polar orthorhombic ZrO2 (space group 29) with cation-site Ba at 3.12% and compensating O vacancies on 1.56% of the O sublattice, uniform switching with polar-spacer interchange, (111) film, ε_biax = 0%, one quasirandom Zr31BaO63 cell | GGA-PBEsol (remark: the same calculation in r2SCAN+rVV10 missed its lab check; real films switch at far lower fields) | intrinsic coercive field from the maximum slope of the switching path, forward 9.4 MV/cm | intrinsic coercive field from max. dE/dP along the path, backward switching 7.1 MV/cm
interstitially incorporated H close to where an amorphous HfO2 film meets a single layer of MoS2, 0.3 Å into the monolayer MoS2 from interface 1, bonded to 1 O at charge +1, bonded to 1 Hf at charge -1 | r²SCAN+rVV10 (remark: one site in one model; a metastable level in HSE06; its depth differs with its charge; the same calculation in HSE06 missed its lab check) | thermodynamic charge transition level ε(0/-1) relative to the valence band maximum of monolayer MoS2 0.94 eV
amorphous InZnO_x (In/Zn = 1/3), O atom (bonded to 1 In and 3 Zn; 3.01 Å from the defect) at an O vacancy (charge 0; the missing O was bonded to 1 In and 3 Zn; nearest metals In at 1.7 Å, Zn at 1.8 Å, Zn at 1.9 Å, Zn at 2.3 Å and Zn at 3.4 Å) | r²SCAN (remark: not checked against measurements; a learned potential made the glass; with the core hole its sign may differ) | O 1s BE shift (initial state only) vs. mean O BE of the defect-free film -0.03 eV | initial-state oxygen 1s core-electron binding energy minus that of the same atom without the defect 0.00 eV
a-SiO2 (4.1 OH/nm²), reacted C2H2 (inserted into a surface Si-O bond), at a coverage of 0.69/nm² | r²SCAN on r²SCAN+rVV10 geometries (remark: one small patch, and a learned potential made the glass; the surface is metastable, as it has a lower form; other products may be lower) | adsorption-induced vacuum level shift ΔE_vac (relative to the surface without adsorbate) -0.13 eV
wurtzite InN (P63mc), F on N's site, charge +2 | r²SCAN | F self-force constant along the softest principal axis 2.5 eV/Å² | intermediate principal value of the onsite force-constant tensor Φii of the fluorine atom 2.7 eV/Å² | maximum principal value of the onsite force-constant tensor Φii of the fluorine atom 2.7 eV/Å²
rhombohedral Bi2Te3 (R-3m, #166), Cl_{i} defect | DD-RSH-CAM (remark: this charge state isn't settled) | r_min(Cl–Te), charge state q = +1 2.58 Å
the gas-phase ion-pair formation e⁻ + CoCl2(C2H4) → CoCl(C2H4)⁺ + Cl⁻ + e⁻ | CCSD(T)//ωB97X-D3(BJ) (remark: not checked against measurements) | thermochemical threshold at 0 K 7.72 eV
beta-Ga2O3, C_{O} defect, 3-fold O site (2 tetrahedral Ga neighbors), q = 0, off-site C configuration, n_def = 1e20 cm⁻³, isotropic average | HSE06 (partly with r²SCAN force constants) + T-matrix and Boltzmann transport (remark: the same calculation in r2SCAN missed its lab check) | phonon thermal conductivity at 300 K with mean free paths limited to 20 nm by boundary scattering 5.06 W/(m K) | phonon thermal conductivity at 300 K with mean free paths limited to 100 nm by boundary scattering 7.99 W/(m K) | phonon thermal conductivity at 300 K with mean free paths limited to 1000 nm by boundary scattering 12.0 W/(m K)